Computed values

We ran DFT (r2SCAN) on V₃AuAg₂S₆ (space group P-62m, No. 189) and found that its highest spin moment in any atom-centred sphere is 0.78 μB.
When VNbO₄ (space group I4₁/a, No. 88) is calculated with r2SCAN+U, the E_f is -2.7 eV per atom.
When C₂₁H₁₅NO₈ (space group P1, No. 1) is calculated with r2SCAN+rVV10, the electron effective mass at 23° from [1−11] is 5.1 m_0, the effective mass of electrons at an angle of 21° to the crystallographic b axis is 14 m_0 and the electron effective mass at 19° from the normal to the ab plane is 26 m_0.
When RuNa₂O₃ (space group C2/c, No. 15) is calculated with DFT (r2SCAN), the electron effective mass is 21.00 m_0.
We ran DFT (r2SCAN) on Sc6CO3N2 (space group C2/m) and found that its 3d-projected electron count per Sc site in the occupied bands is 1.6, its Sc 3d-band center vs. E_F (occupied states) is -4.13 eV, its 2p-projected electron count per C site in the occupied bands is 3.5, its C 2p-band center vs. E_F (occupied states) is -2.89 eV, its 2p-projected electron count per O site in the occupied bands is 5.0 and its O 2p-band center vs. E_F (occupied states) is -6.52 eV.
When Zr2FePtBi2 (space group I-42d) is calculated with DFT (r2SCAN), the EFG tensor eigenvalue V_zz for Bi is -20.9 ×10²¹ V/m², the EFG asymmetry (Bi) is 0.73, the Bi NQCC (absolute value) is 213 MHz and the highest nuclear quadrupole resonance frequency of bismuth is 33.9 MHz.
When NiPt3Ge (space group Pnma) is calculated with DFT (r2SCAN), the density of states at the Fermi level is 0.57 per eV per atom.
We ran r2SCAN+rVV10 on ordered BaTe₀.₅Se₀.₅ (space group R-3m, No. 166) and found that its hole eff. mass (ab plane) is 0.71 m_0 and its c-axis hole mass m_h,c is 0.99 m_0.
When FeLiP₂O₇ (space group P2₁, No. 4) is calculated with r2SCAN+U, the effective mass m_n* for electrons 2° away from the a axis is 18 m_0.
We ran r2SCAN+rVV10 on Y₅Si₂Te₂ (space group Cmce, No. 64) and found that its bulk modulus B_0 is 64 GPa.
We ran DFT (r2SCAN) on SnTa3S6 (space group P63/mcm) and found that its mean net atomic charge of Sn from Bader analysis is 1.18 e, its mean net atomic charge of Ta from Bader analysis is 1.71 e and its mean net atomic charge of S from Bader analysis is -1.05 e.
When GaTaMn₂ (space group Fm-3m, No. 225) is calculated with DFT (r2SCAN), the mean net atomic charge of Mn from Bader analysis is 0.02 e, the mean net atomic charge of Ta from Bader analysis is 0.38 e and the mean net atomic charge of Ga from Bader analysis is -0.43 e.
We ran DFT (r2SCAN) on MgBaP₂O₇ (space group P2₁/c, No. 14) and found that its mean atoms-in-molecules (AIM) basin volume for Ba is 24.1 Å³, its mean atoms-in-molecules (AIM) basin volume for Mg is 4.8 Å³, its mean atoms-in-molecules (AIM) basin volume for P is 2.8 Å³ and its mean atoms-in-molecules (AIM) basin volume for O is 16.0 Å³.
When PdNb₂Hf₂ (space group I4/mmm, No. 139) is calculated with DFT (r2SCAN), the Fermi-level density of states g(E_F) in the presence of SOC is 0.81 per eV per atom.
When CoNi₂Te₂ (space group Ibam, No. 72) is calculated with DFT (r2SCAN), the mean net atomic charge of Ni from Bader analysis is 0.09 e, the mean net atomic charge of Co from Bader analysis is -0.02 e and the mean net atomic charge of Te from Bader analysis is -0.08 e.
We ran r2SCAN+rVV10 on KP₂Po (space group P2₁/m, No. 11) and found that its mean net atomic charge of K from Bader analysis is 0.79 e, its mean net atomic charge of P from Bader analysis is -0.16 e and its mean net atomic charge of Po from Bader analysis is -0.46 e.